First-principles data

(Al, Sc)-codoped HfO<sub>2</sub> in the antipolar Pbca structure (6.25% and 6.25% cation substitution, respectively, with compensating vacancies at 3.12% of O sites), stress-free, one quasi-random Hf28Al2Sc2O62 cell
functional: r2SCAN+rVV10
remark: not checked against measurements
smallest of the three pseudocubic lattice parameters: 4.988 Å
length of the middle pseudocubic axis: 5.031 Å
pseudocubic long-axis length: 5.184 Å

m-HfO<sub>2</sub> (P21/c) with Zr on 75% of cation sites, layered dopant ordering in contiguous cation planes normal to the polar-phase c axis, stress-free, Zr24Hf8O64 cell
functional: DFT-PBEsol
smallest of the three pseudocubic lattice parameters: 5.120 Å
length of the middle pseudocubic axis: 5.202 Å
pseudocubic long-axis length: 5.289 Å

centrosymmetric orthorhombic (Pbcn) HfO<sub>2</sub> with Al dopants on 6.25% of the metal sites and dopant-compensating vacancies on 1.56% of the O sites, clamped to the polar phase's (001) plane at -2% biaxial strain, in its own lowest orientation, one quasi-random Hf30Al2O63 cell
functional: DFT-r2SCAN
remark: not checked against measurements
smallest of the three pseudocubic lattice parameters: 4.910 Å
length of the middle pseudocubic axis: 5.139 Å
pseudocubic long-axis length: 5.697 Å

Al-doped antipolar orthorhombic Pbca ZrO<sub>2</sub> with 6.25% Al on the cation sites and 1.56% charge-compensating O vacancies on the O sites, clamped to the polar phase's (001) plane at -3% biaxial strain, in its own lowest orientation, one quasi-random Zr30Al2O63 cell
functional: DFT-r2SCAN
remark: not checked against measurements
smallest of the three pseudocubic lattice parameters: 4.903 Å
length of the middle pseudocubic axis: 5.118 Å
pseudocubic long-axis length: 5.285 Å

vacancy-compensated La-doped HfO<sub>2</sub> (monoclinic, P21/c) with 12.5% La on cation sites and 3.12% vacancies on O sites, clamped to the polar phase's (001) plane at -2% biaxial strain, in its own lowest orientation, one quasi-random Hf28La4O62 cell
functional: r2SCAN+rVV10
remark: not checked against measurements
smallest of the three pseudocubic lattice parameters: 4.992 Å
length of the middle pseudocubic axis: 5.163 Å
pseudocubic long-axis length: 5.424 Å

vacancy-compensated La-doped Hf<sub>0.5</sub>Zr<sub>0.5</sub>O<sub>2</sub> (monoclinic, P21/c) with 6.25% La on cation sites and 1.56% vacancies on O sites, clamped to the polar phase's (001) plane at -1% biaxial strain, in its own lowest orientation, one quasi-random Hf15Zr15La2O63 cell
functional: DFT (LDA)
remark: not checked against measurements
smallest of the three pseudocubic lattice parameters: 4.972 Å
length of the middle pseudocubic axis: 5.173 Å
pseudocubic long-axis length: 5.272 Å

monoclinic (P21/c) HfO2 with Ba on 3.12% of the cation sites and compensating vacancies on 1.56% of the O sites, clamped to the polar phase's (001) plane at -2% biaxial strain, in its own lowest orientation, one quasi-random Hf31BaO63 cell
functional: DFT-r2SCAN
remark: not checked against measurements
smallest of the three pseudocubic lattice parameters: 4.932 Å
length of the middle pseudocubic axis: 5.164 Å
pseudocubic long-axis length: 5.367 Å

antipolar o-ZrO<sub>2</sub> (Pbca) with Sn substituted at 12.5% of the cation sites, stress-free, one quasi-random Zr28Sn4O64 cell
functional: DFT (LDA)
remark: not checked against measurements
smallest of the three pseudocubic lattice parameters: 4.986 Å
length of the middle pseudocubic axis: 5.030 Å
pseudocubic long-axis length: 5.205 Å

Y-doped t-HfO<sub>2</sub> (P42/nmc) with 6.25% cation substitution, 1.56% charge-compensating and 1.56% uncompensated O vacancies per O site, stress-free, one quasi-random Hf30Y2O62 cell
functional: r2SCAN+rVV10
remark: not checked against measurements; the tetragonal cell is distorted, and is tetragonal only on average
smallest of the three pseudocubic lattice parameters: 5.074 Å
length of the middle pseudocubic axis: 5.077 Å
pseudocubic long-axis length: 5.160 Å

antipolar o-ZrO<sub>2</sub> (Pbca) with Ti substituted at 6.25% of the cation sites, clamped to the polar phase's (111) plane at -3% biaxial strain, in its own lowest orientation, one quasi-random Zr30Ti2O64 cell
functional: DFT-r2SCAN
remark: not checked against measurements
smallest of the three pseudocubic lattice parameters: 4.988 Å
length of the middle pseudocubic axis: 5.025 Å
pseudocubic long-axis length: 5.204 Å

(Sc, Ta)-codoped t-HfO<sub>2</sub> (P42/nmc) with dopants on 12.5% and 12.5% of cation sites, respectively, stress-free, one quasi-random Hf24Sc4Ta4O64 cell
functional: DFT (LDA)
remark: not checked against measurements; the tetragonal cell is distorted, and is tetragonal only on average
smallest of the three pseudocubic lattice parameters: 5.000 Å
length of the middle pseudocubic axis: 5.000 Å
pseudocubic long-axis length: 5.119 Å

Ca-doped tetragonal (P42/nmc) HfO<sub>2</sub> with Ca on 3.12% of cation sites and compensating vacancies on 1.56% of O sites, clamped to the polar phase's (111) plane at +3% biaxial strain, in its own lowest orientation, one quasi-random Hf31CaO63 cell
functional: DFT (LDA)
remark: not checked against measurements; the tetragonal cell is distorted, and is tetragonal only on average
smallest of the three pseudocubic lattice parameters: 5.053 Å
length of the middle pseudocubic axis: 5.092 Å
pseudocubic long-axis length: 5.140 Å

P21/c-phase HfO<sub>2</sub> with 12.5% of cation sites Al, 6.25% of cation sites Si and 3.12% of O sites vacant to compensate charge, stress-free, one quasi-random Hf26Al4Si2O62 cell
functional: DFT-r2SCAN
remark: not checked against measurements
smallest of the three pseudocubic lattice parameters: 5.067 Å
length of the middle pseudocubic axis: 5.081 Å
pseudocubic long-axis length: 5.313 Å

tetragonal (P42/nmc) ZrO2 with Si on 6.25% of the cation sites, clamped to the polar phase's (111) plane at -2% biaxial strain, in its own lowest orientation, one quasi-random Zr30Si2O64 cell
functional: DFT (LDA)
remark: not checked against measurements
smallest of the three pseudocubic lattice parameters: 5.003 Å
length of the middle pseudocubic axis: 5.004 Å
pseudocubic long-axis length: 5.158 Å

antipolar orthorhombic (Pbca) HfO2 with Te on 12.5% of the cation sites, stress-free, one quasi-random Hf28Te4O64 cell
functional: DFT-PBEsol
remark: not checked against measurements
smallest of the three pseudocubic lattice parameters: 5.030 Å
length of the middle pseudocubic axis: 5.082 Å
pseudocubic long-axis length: 5.254 Å

vacancy-compensated Al-doped ZrO<sub>2</sub> (monoclinic, P21/c) with 12.5% Al on cation sites and 3.12% vacancies on O sites, stress-free, one quasi-random Zr28Al4O62 cell
functional: DFT-PBEsol
remark: not checked against measurements
smallest of the three pseudocubic lattice parameters: 5.066 Å
length of the middle pseudocubic axis: 5.175 Å
pseudocubic long-axis length: 5.254 Å

Y-doped antipolar orthorhombic Pbca Hf<sub>0.5</sub>Zr<sub>0.5</sub>O<sub>2</sub> with 6.25% Y on the cation sites and 1.56% charge-compensating O vacancies on the O sites, clamped to the polar phase's (001) plane at -1% biaxial strain, in its own lowest orientation, one quasi-random Hf15Zr15Y2O63 cell
functional: DFT-PBEsol
remark: not checked against measurements
smallest of the three pseudocubic lattice parameters: 4.999 Å
length of the middle pseudocubic axis: 5.111 Å
pseudocubic long-axis length: 5.201 Å

Pb-doped antipolar orthorhombic Pbca HfO<sub>2</sub> with 6.25% Pb on the cation sites and 3.12% charge-compensating O vacancies on the O sites, stress-free, one quasi-random Hf30Pb2O62 cell
functional: r2SCAN+rVV10
remark: not checked against measurements
smallest of the three pseudocubic lattice parameters: 4.976 Å
length of the middle pseudocubic axis: 5.088 Å
pseudocubic long-axis length: 5.246 Å

monoclinic P21/c ZrO<sub>2</sub> co-doped with Ba (6.25%) and W (6.25%) on the cation sublattice, stress-free, one quasi-random Zr28Ba2W2O64 cell
functional: DFT-HSE06
remark: not checked against measurements
smallest of the three pseudocubic lattice parameters: 5.181 Å
length of the middle pseudocubic axis: 5.217 Å
pseudocubic long-axis length: 5.443 Å

P21/c monoclinic phase of ZrO<sub>2</sub> with Sn dopants occupying 18.8% of cation sites, stress-free, one quasi-random Zr26Sn6O64 cell
functional: DFT-PBEsol
remark: not checked against measurements
smallest of the three pseudocubic lattice parameters: 5.135 Å
length of the middle pseudocubic axis: 5.172 Å
pseudocubic long-axis length: 5.341 Å

vacancy-compensated Ga-doped Hf<sub>0.5</sub>Zr<sub>0.5</sub>O<sub>2</sub> (monoclinic, P21/c) with 6.25% Ga on cation sites and 1.56% vacancies on O sites, clamped to the polar phase's (111) plane at -1% biaxial strain, in its own lowest orientation, one quasi-random Hf15Zr15Ga2O63 cell
functional: DFT-r2SCAN
remark: not checked against measurements; the monoclinic phase is strongly distorted
smallest of the three pseudocubic lattice parameters: 5.065 Å
length of the middle pseudocubic axis: 5.149 Å
pseudocubic long-axis length: 5.370 Å

(La, P)-codoped t-Hf<sub>0.5</sub>Zr<sub>0.5</sub>O<sub>2</sub> (P42/nmc) with dopants on 6.25% and 6.25% of cation sites, respectively, stress-free, one quasi-random Hf14Zr14La2P2O64 cell
functional: DFT-PBEsol
remark: not checked against measurements; the tetragonal cell is distorted, and is tetragonal only on average
smallest of the three pseudocubic lattice parameters: 5.095 Å
length of the middle pseudocubic axis: 5.121 Å
pseudocubic long-axis length: 5.199 Å

Ga-doped antipolar orthorhombic Pbca HfO<sub>2</sub> with 18.8% Ga on the cation sites and 4.69% charge-compensating O vacancies on the O sites, stress-free, one quasi-random Hf26Ga6O61 cell
functional: DFT-PBEsol
remark: not checked against measurements
smallest of the three pseudocubic lattice parameters: 4.982 Å
length of the middle pseudocubic axis: 5.027 Å
pseudocubic long-axis length: 5.163 Å

monoclinic (P21/c) ZrO2 with Sm on 18.8% of the cation sites and compensating vacancies on 4.69% of the O sites, stress-free, one quasi-random Zr26Sm6O61 cell
functional: DFT-HSE06
remark: not checked against measurements
smallest of the three pseudocubic lattice parameters: 5.238 Å
length of the middle pseudocubic axis: 5.248 Å
pseudocubic long-axis length: 5.374 Å

Fe-doped tetragonal (P42/nmc) Hf<sub>0.5</sub>Zr<sub>0.5</sub>O<sub>2</sub> with Fe on 18.8% of cation sites and compensating vacancies on 4.69% of O sites, stress-free, one quasi-random Hf13Zr13Fe6O61 cell
functional: r2SCAN+rVV10
remark: not checked against measurements; the tetragonal cell is distorted, and is tetragonal only on average
smallest of the three pseudocubic lattice parameters: 5.053 Å
length of the middle pseudocubic axis: 5.078 Å
pseudocubic long-axis length: 5.134 Å

Y-doped tetragonal (P42/nmc) Hf<sub>0.5</sub>Zr<sub>0.5</sub>O<sub>2</sub> with Y on 12.5% of cation sites and compensating vacancies on 3.12% of O sites, clamped to the polar phase's (111) plane at +2% biaxial strain, in its own lowest orientation, one quasi-random Hf14Zr14Y4O62 cell
functional: r2SCAN+rVV10
remark: not checked against measurements; the tetragonal cell is distorted, and is tetragonal only on average
smallest of the three pseudocubic lattice parameters: 5.141 Å
length of the middle pseudocubic axis: 5.153 Å
pseudocubic long-axis length: 5.201 Å

monoclinic (P21/c) ZrO<sub>2</sub> where Ga occupies 6.25% of the cation sites and F occupies 3.12% of the anion sites, stress-free, one quasi-random Zr30Ga2O62F2 cell
functional: DFT-PBEsol
remark: not checked against measurements
smallest of the three pseudocubic lattice parameters: 5.126 Å
length of the middle pseudocubic axis: 5.182 Å
pseudocubic long-axis length: 5.314 Å

antipolar orthorhombic (Pbca) ZrO2 with Dy on 18.8% of the cation sites and compensating vacancies on 4.69% of the O sites, stress-free, one quasi-random Zr26Dy6O61 cell
functional: r2SCAN+rVV10
remark: not checked against measurements; the antipolar phase is strongly distorted; a more distorted form of the stress-free antipolar phase is lower
smallest of the three pseudocubic lattice parameters: 5.103 Å
length of the middle pseudocubic axis: 5.162 Å
pseudocubic long-axis length: 5.260 Å

antipolar orthorhombic (Pbca) ZrO2 with Si on 3.12% of the cation sites and uncompensated vacancies on 3.12% of the O sites, stress-free, one quasi-random Zr31SiO62 cell
functional: r2SCAN+rVV10
remark: not checked against measurements
smallest of the three pseudocubic lattice parameters: 5.017 Å
length of the middle pseudocubic axis: 5.091 Å
pseudocubic long-axis length: 5.263 Å

(La, Ti)-codoped ZrO<sub>2</sub> in the antipolar Pbca structure (12.5% and 6.25% cation substitution, respectively, with compensating vacancies at 3.12% of O sites), stress-free, one quasi-random Zr26La4Ti2O62 cell
functional: r2SCAN+rVV10
remark: not checked against measurements
smallest of the three pseudocubic lattice parameters: 5.094 Å
length of the middle pseudocubic axis: 5.170 Å
pseudocubic long-axis length: 5.296 Å

tetragonal (P42/nmc) HfO2 with Pb on 9.38% of the cation sites and compensating vacancies on 4.69% of the O sites, stress-free, one quasi-random Hf29Pb3O61 cell
functional: DFT-r2SCAN
remark: not checked against measurements; the tetragonal cell is distorted, and is tetragonal only on average
smallest of the three pseudocubic lattice parameters: 5.110 Å
length of the middle pseudocubic axis: 5.118 Å
pseudocubic long-axis length: 5.183 Å

monoclinic (P21/c) HfO2 with Si on 9.38% of the cation sites, stress-free, one quasi-random Hf29Si3O64 cell
functional: DFT-PBEsol
remark: not checked against measurements; the monoclinic phase is strongly distorted
smallest of the three pseudocubic lattice parameters: 5.056 Å
length of the middle pseudocubic axis: 5.084 Å
pseudocubic long-axis length: 5.322 Å